Simulation summary

MgAuZn (Imma, #74)
functional: rSCAN
density of states within about 0.2 eV of the Fermi level: 0.240 states/eV per atom

Cu2Ga2SeS3 (C2, #5)
functional: r2SCAN+D3(BJ)-ATM
formation energy: -0.7 eV/atom